Computed values

r2SCAN + spin-orbit coupling gives conduction electrons in Ba4O10Zr3 [I4/mmm, no. 139] a highest power factor normalised by the relaxation time at 600 K with a Seebeck coefficient of magnitude no less than 100 microvolts per K of 14 ×10¹⁰ W/(m K² s).
hybrid DFT (HSE06) gives Ga3Ru [P42/mnm, no. 136] an ε∞ of 16.4, an index of refraction of 4.05, an optical anisotropy Δn of 0.059, a reflectance R (hν < Eg) of 0.365 and an αe of 14.0 Å³ per formula unit.
HSE06 + spin-orbit coupling gives conduction electrons in BaLiSb [P63/mmc, no. 194] a thermoelectric power (TEP) at 900 K with doping of 1e+18 per cubic centimetre of -640 μV/K, a thermoelectric power (TEP) at 900 K with doping of 1e+19 per cubic centimetre of -463 μV/K, a thermoelectric power (TEP) at 900 K with doping of 1e+20 per cubic centimetre of -271 μV/K and a thermoelectric power (TEP) at 900 K with doping of 1e+21 per cubic centimetre of -115 μV/K.
r2SCAN + spin-orbit coupling gives holes in Ag2ZnSiS4 [Pc] a largest ratio of power factor to scattering time at 300 K of 9.0 ×10¹⁰ W/(m K² s), a largest ratio of power factor to scattering time at 600 K of 21 ×10¹⁰ W/(m K² s) and a largest ratio of power factor to scattering time at 900 K of 27 ×10¹⁰ W/(m K² s).